Calculated properties

crystal, method, remark, result
reaction N(CH3)2* + HI* → HN(CH3)2* + I* on Mo(110), harmonic transition-state theory on rev-vdW-DF2, "this method missed its lab check on barriers; probably too high; no saddle, as the path falls straight to the products", "log10 of the forward rate coefficient in s⁻¹ per surface site at 200 °C, for unit coverages of the reactants 6.9; log10 of the forward rate coefficient in s⁻¹ per surface site at 300 °C, for unit coverages of the reactants 8.0; log10 of the forward rate coefficient in s⁻¹ per surface site at 400 °C, for unit coverages of the reactants 8.9; log10 of the reverse reaction rate per site in s⁻¹ at unit coverages and 300 °C -5.0"
"on Ru(10-11), the step Ru(CH3C(CH)C(CH2)CH3)(a) → Ru(a) + CH3C(CH)C(CH2)CH3(a)", harmonic transition-state theory on r2SCAN+rVV10//rev-vdW-DF2, the same calculation in rev-vdW-DF2 missed its lab check on barriers, "log10(k_1/s⁻¹), forward step, T = 200 °C 8.3; log10(k_1/s⁻¹), forward step, T = 300 °C 9.0; log10(k_1/s⁻¹), forward step, T = 400 °C 9.5; log10 of the reverse reaction rate per site in s⁻¹ at unit coverages and 300 °C 6.2"